{"compound": "a-InGaZnO4", "system": "O atom (bonded to 4 Zn; 2.89 Å from the defect) at an O vacancy (charge 0; the missing O was bonded to 1 Ga and 2 Zn; nearest metals Zn at 1.6 Å, Ga at 1.7 Å, Zn at 1.8 Å, Zn at 2.7 Å and Zn at 3.3 Å)", "method": "LAK on r2SCAN geometries", "remark": "such values missed their lab check; a learned potential made the glass", "quadrupole coupling C_Q of ¹⁷O [MHz]": -1.43}